According to DFT-r2SCAN, Co2NiIn3 [P4/mmm] has a volume per atom of 15.1 Å^3/atom.
According to DFT-PBEsol, Ta₂AuAl [I4/mmm] has a bulk resistivity at room temperature of 14.1 μΩ·cm.
According to DFT-r2SCAN, D022 VPd3 [I4/mmm] (-1% biaxial strain in the (001) plane) has a N(E) within ~0.2 eV of E_F of 0.759 states/eV per atom, an average v_F of 3.552 10⁵ m/s, a DOS spin polarization near E_F of 42.43 %, a maximum atom-resolved spin moment of 1.338 Bohr magnetons, a strain energy E_s of 1.845 meV atom⁻¹ and a mean biaxial stress (tension positive) of -2.102 GPa.
At the optB86b-vdW level, Be4SO3 [Amm2] shows a volume per atom of 9.0 Å^3/atom.
According to DFT-r2SCAN, In₃GaAl₃P₇ [R3m] has a formation enthalpy of -0.52 eV per atom.
According to r2SCAN+rVV10+SOC, Mo₂Zn₂C [P6₃/mmc] has a formation enthalpy of 0.09 eV per atom.
According to DFT-HSE06, Be₂SnZn₂S₅ [Imm2] has a calculated smallest valence-to-conduction band gap at the same k-point of 1.089 eV.
According to DFT-PBEsol, Mg₃CdZn₂S₆ [P3m1] has a lowest optical-branch frequency at the BZ center (negative for an imaginary mode) of 35.10 cm^-1, a mean electronic dielectric constant ε_∞ of 5.066, a direction-averaged lattice contribution to the thermal conductivity at 300 K of 8.765 W/(m K), a lattice contribution to the thermal conductivity normal to the c axis at 300 K of 11.09 W/(m K), a κ_l,avg (300 K, no isotope scattering) of 9.104 W/(m K) and a mean long-wavelength refractive index of 2.251.
According to PET-OMAD-S (machine-learned potential), MoAl₇ [P2/m] has a volume per atom of 15.6 Å^3/atom.
According to DFT-HSE06, TiWZn4 [P4/mmm] has a C33 of 171.8 GPa, a C44 of 99.05 GPa, a polycrystalline Poisson's ratio ν (Hill average) of 0.296, a longitudinal sound speed in the polycrystalline material of 4.716 km/s, a transverse acoustic velocity v_T in polycrystalline form of 2.537 km/s and a Debye temperature from elastic constants of 343.1 K.
According to MS2, BaNb₂F₆ [P-31m] (remark: doubtful: it includes the strain energy of another functional's geometry) has a formation enthalpy of -2.72 eV per atom.
At the PET-OMAD-S (machine-learned potential) level, PbSi₇ [Cmm2] shows a G_VRH of 30.56 GPa, a polycrystalline Young's modulus (Hill) of 79.95 GPa, a polycrystalline Poisson's ratio ν (Hill average) of 0.308, a longitudinal sound speed in the polycrystalline material of 5.532 km/s, a transverse acoustic velocity v_T in polycrystalline form of 2.912 km/s and a Debye temperature from elastic constants of 339.6 K.
At the r2SCAN0 level, ZnCd2HgS3Se [Pm] shows a volume per atom of 24.6 Å^3/atom.
According to DFT-r2SCAN, CsAuSe₂O₈ [P-1] has a formation enthalpy of -0.79 eV per atom.
At the MACE-MPA-0 (machine-learned potential) level, ZrVNiSi₃ [Amm2] shows a formation enthalpy of -0.49 eV per atom.
According to DFT-HSE06, AuCuGa₂TeSe₃ [Cm] has a mixing energy relative to AuCuGa₂Te₄ and AuCuGa₂Se₄ in the I-42m structure of 10.98 meV atom⁻¹.
According to optB88-vdW, InAl₂N₃ [P-3m1] (uniaxial strain ∥ [11-20]: +1.6%) has a volume per atom of 10.0 Å^3/atom.
At the DFT-r2SCAN level, Al₄N₃P [Cm] shows a calculated smallest valence-to-conduction band gap at the same k-point of 0.444 eV.
At the DFT-HSE06 level, Ag₂GaInS₄ [I-4] (remark: doubtful: it includes the strain energy of another functional's geometry) shows a formation enthalpy of -0.59 eV per atom.
At the SevenNet-0 (machine-learned potential) level, Ba3CaTe4 [Cmmm] shows a volume per atom of 41.4 Å^3/atom.
According to Stillinger-Weber (force field), Zn₄Hg₂Se₂TeS₃ [C2] (remark: without LO-TO splitting) has a highest phonon wavenumber at q = 0 (without LO–TO splitting) of 428 cm^-1.
According to DFT-r2SCAN, aluminum thiophosphate [I-4] (-3% (001) biaxial strain, out-of-plane dimension fixed) has a calculated E_g of 2.61 eV.
According to PBEsol+D3(BJ), Sr₃CuAg₂As₃ [R32] (-2% (10-10) biaxial strain) has a calculated E_g of 0.00 eV.
According to PET-OMAD-S (machine-learned potential), Ca4SiGe [R-3m] has a C44 of 24.44 GPa, a polycrystalline Poisson's ratio ν (Hill average) of 0.267, a longitudinal sound speed in the polycrystalline material of 5.222 km/s, a transverse acoustic velocity v_T in polycrystalline form of 2.942 km/s and a Debye temperature from elastic constants of 314.3 K.